Calculations on the first transition state in the aqueous cleavage of the Si-Sb bond of SiF3-SbH2 (a cluster model of antimony-doped silicon) by HF2⁻ (3 further explicit waters, etchant at 1 mol/L, associative path; at this point: Si-F forms) with ωB97M-V/SMD//B3LYP-D4 yield a WBI of the Si–Sb bond to the leaving group of 0.96, an intrinsic atomic orbital partial charge on the central silicon atom of 1.61 e, an IAO charge on the leaving Sb of 0.24 e and a Wiberg bond index (WBI) for the incipient Si–F bond of 0.17.
Calculations on the C-Sc pair (C_i–Sc_Si) in 4H-SiC (P6_3mc) (4H polytype, charge 0, spin 1/2, on the quasi-cubic site of Si, about Cs symmetry, nucleus: Si with 4 C at 1.83 to 1.95 Å, 4.6 Å from the atom with the most spin) with r2SCAN on HSE06 geometries yield a spin-up minus spin-down electron count in the atom's Voronoi cell of 0.011 electrons.
Calculations on Zn diffusion via vacancies in CoSi2 (Fm-3m) (on Si's site, paired with a vacancy of Si) with PBEsol on r2SCAN geometries (remark: the same calculation in r2SCAN missed its lab check; a structure wasn't relaxed in its final electronic state; an upper bound) yield an activation energy for diffusion with a frozen-in vacancy concentration of 1.30 eV.
Calculations on an additional O atom in a-NbN (mean over cells, most stable site half filled in equilibrium with ideal triplet O2 gas) with DFT (r2SCAN) (remark: not checked against measurements; a most stable site has a host atom moved to another place, and a lower one may have been missed; a cell of the glass isn't fully settled; a learned potential made the glass) yield a log₁₀(p/bar) of the gas at 25 °C of -132.8, a log₁₀(p/bar) of the gas at 100 °C of -104.3 and a log₁₀(p/bar) of the gas at 400 °C of -53.8.
With hybrid DFT (HSE06), we obtain for the H-vacancy pair (H_i–V_Si) in quartz (SiO2) (P3_221) (net spin 1 μB at charge -2 and 0 μB at charge -3, in a metastable form at charge -3) (remark: one charge is never the lowest (negative U); an unsure charge correction; such energies were too low in their lab check) a vertical electron photoionization energy of the defect in charge state -3 of 3.70 eV and a vertical emission energy for radiative hole capture at charge state -3 of 4.12 eV.
With RPBE ΔSCF on r2SCAN+rVV10 geometries, we obtain for a C atom (bonded to 2 H and 2 C; one of 2 alike) of intact adsorbed tricarbonyl(1,3-cyclohexadiene)ruthenium on Mo(110), with half a layer of O in threefold hollows (2×1) (coverage 0.89 per nm²) (remark: not checked against measurements; a bond of the surface opens; the hole is probably overscreened in this small cell; a charge-transfer final state, so the main line may lie higher) a core-level C 1s binding-energy shift (relative to C bonded to 2 H and 2 C in gaseous Ru(chd)(CO)3, after adding the adsorbate-free surface's work function) of -0.43 eV.
With PBEsol ΔSCF on r2SCAN+rVV10 geometries, we obtain for a surface Ni atom (bonded to 4 Si, and to O of the adsorbate; 0.1 Å above the adsorbate-free surface's top heavy atom) beside intact adsorbed Si(OEt)4 on clean NiSi(010) surface (indexed in Pnma with b as the shortest axis) (coverage 0.44 per nm²) (remark: its lab check passed, but had no case like this; the thin slab distorts; the surface is metastable, as it has a lower form) a Ni 2p3/2 CLS relative to the substrate component of -0.82 eV.
Calculations on an O atom (neighbours In at 2.16 Å (which has 5 O), In at 2.17 Å (5 O), In at 2.21 Å (5 O), In at 2.22 Å (6 O)) in In2O3 (amorphous) (defect-free, quenched sample 6) with r2SCAN ΔSCF (remark: not checked against measurements; a learned potential made the glass) yield a XPS chemical shift ΔE_b of the O 1s level relative to its mean in the defect-free film of 0.66 eV.
Calculations on the Si-O pair (SiB–ON) in hexagonal BN (at the measured lattice, charge -2, C1 symmetry, atom: the defect's O, with 2 B as neighbours) with DFT-PBEsol yield an Einstein wavenumber ν̃_E in the stiffest direction with the remaining atoms held fixed of 850 cm⁻¹.
Calculations on the reaction Et* → CH2=CH2* + H* (ligand's decomposition on a metal; following C2H6 → Et* + H) on pristine W(110) surface (1.13 nm² cell) with RPBE//r2SCAN+rVV10 yield a barrier height of 0.31 eV and an activation energy of the reverse reaction of 0.65 eV.
With rev-vdW-DF2, we obtain for SiCl4/Rh(100) a shortest interfacial Cl–Rh bond, adsorbate Cl to surface Rh of 2.63 Å and a maximum Cl–Si bond distance in the adsorbate of 2.06 Å.
Calculations on a Si atom (in C3H9OSi; bonded to O and 3 C) of reacted SiMe3(OH) (split into C3H9OSi (on Hf) and H (on O)) on pristine (-111) facet of m-HfO2 (coverage 0.76 per nm²) with r2SCAN on r2SCAN+rVV10 geometries (remark: other products may be lower) yield a Bader atomic charge q(Si) in the electronic ground state of 2.91 e, a final-state Bader charge of Si, including the core-hole charge of 2.29 e and an adsorbate Bader electron gain in the core-hole state (overstates charge transfer) of 0.16.